{"compound": "cubic YPb3", "space_group": "Pm-3m", "method": "r2SCAN", "colour CIELAB (L*)": 87, "colour CIELAB (a*)": 1, "colour CIELAB (b*)": 2, "colour CIELAB (C*)": 3}
{"compound": "tetragonal MgFe2RuC", "space_group": "P4/mmm", "method": "r2SCAN", "colour CIELAB (L*)": 74, "colour CIELAB (a*)": -2, "colour CIELAB (b*)": 1, "colour CIELAB (C*)": 2}
{"compound": "SrGa3Sn", "space_group": "Imm2", "method": "r2SCAN", "colour CIELAB (L*)": 81, "colour CIELAB (a*)": 1, "colour CIELAB (b*)": -3, "colour CIELAB (C*)": 3}
{"compound": "rhombohedral SrRhZnGa", "space_group": "R3m", "method": "r2SCAN", "colour CIELAB (L*)": 77, "colour CIELAB (a*)": 1, "colour CIELAB (b*)": 2, "colour CIELAB (C*)": 2}
{"compound": "monoclinic PdAu3In2", "space_group": "C2/m", "method": "r2SCAN", "colour CIELAB (L*)": 87, "colour CIELAB (a*)": 1, "colour CIELAB (b*)": 8, "colour CIELAB (C*)": 8}
{"compound": "Ti4PdPt", "space_group": "P4/mmm", "method": "r2SCAN", "colour CIELAB (L*)": 83, "colour CIELAB (a*)": -1, "colour CIELAB (b*)": 5, "colour CIELAB (C*)": 5}
{"compound": "rhombohedral Zr4C2Se", "space_group": "R-3m", "method": "r2SCAN", "colour CIELAB (L*)": 69, "colour CIELAB (a*)": 4, "colour CIELAB (b*)": 7, "colour CIELAB (C*)": 9}
{"compound": "monoclinic Ti4Ir2Zn3", "space_group": "C2/m", "method": "r2SCAN", "colour CIELAB (L*)": 75, "colour CIELAB (a*)": 2, "colour CIELAB (b*)": 3, "colour CIELAB (C*)": 4}
{"compound": "BaCa4Mg5", "space_group": "P4/mmm", "method": "r2SCAN", "colour CIELAB (L*)": 82, "colour CIELAB (a*)": -1, "colour CIELAB (b*)": 1, "colour CIELAB (C*)": 2}
{"compound": "tetragonal CrMn2Pt", "space_group": "P4/mmm", "method": "r2SCAN", "colour CIELAB (L*)": 81, "colour CIELAB (a*)": 0.00, "colour CIELAB (b*)": 3, "colour CIELAB (C*)": 3}
{"compound": "trigonal Nb3MoGa2C2", "space_group": "P3m1", "method": "r2SCAN", "colour CIELAB (L*)": 75, "colour CIELAB (a*)": 0.00, "colour CIELAB (b*)": -2, "colour CIELAB (C*)": 2}
{"compound": "BaGaAl", "space_group": "Cm", "method": "r2SCAN", "colour CIELAB (L*)": 74, "colour CIELAB (a*)": 1, "colour CIELAB (b*)": -6, "colour CIELAB (C*)": 6}
{"compound": "LiRh4In3", "space_group": "I4/mmm", "method": "r2SCAN", "colour CIELAB (L*)": 79, "colour CIELAB (a*)": -2, "colour CIELAB (b*)": 2, "colour CIELAB (C*)": 3}
{"compound": "monoclinic La2Zn2Al3", "space_group": "C2/m", "method": "r2SCAN", "colour CIELAB (L*)": 82, "colour CIELAB (a*)": -1, "colour CIELAB (b*)": -2, "colour CIELAB (C*)": 2}
{"compound": "orthorhombic La2Cu3Zn", "space_group": "Fmmm", "method": "r2SCAN", "colour CIELAB (L*)": 85, "colour CIELAB (a*)": 4, "colour CIELAB (b*)": 22, "colour CIELAB (C*)": 22}
{"compound": "tetragonal Hf2TaNi", "space_group": "P4/mmm", "method": "r2SCAN", "colour CIELAB (L*)": 84, "colour CIELAB (a*)": -1, "colour CIELAB (b*)": 9, "colour CIELAB (C*)": 9}